* Sc$_4$NiCu$_2$Ga (No. 166): PBEsol wavenumber of the lowest-lying optical phonon at the Brillouin zone centre (negative if imaginary) 69.25 cm^-1
* FeCoSi (No. 189), Ru-on-Co substitution, 1 out of 9: PBEsol electronic density of states near the Fermi level (within about 0.4 eV) 0.901 states/eV per atom, near-E$_F$ spin polarization -48.60 %, M$_{tot}$ per cell 24.48 μB, max. atomic spin moment m$_s$ 2.427 μB
* Ti2PtPdGa2 (P-6m2), Hg substituting for Ga (next to 3 Pd, 2 Pt and 6 Ti), 12.5% Hg: r²SCAN electronic density of states near the Fermi level (within about 0.4 eV) 0.620 states/eV per atom
* Sc5Rh4Sn (P4/mmm): PET-OMAD-S (machine-learned potential) formation energy per atom -0.9 eV/atom
* BaP$_3$ (No. 12): HSE06 bulk modulus 45 GPa
* MgCd3STe3 (P3m1), (11-20) surface, 11.1 Å film: r²SCAN EA 3.6 eV
* BaPt3As (C2/c): BEEF-vdW electronic density of states near the Fermi level (within about 0.4 eV) 0.470 states/eV per atom
* Fr3As (P63/mmc): PET-MAD-S 1.6 (machine-learned potential) wavenumber of the lowest-lying optical phonon at the Brillouin zone centre (negative if imaginary) 22.15 cm^-1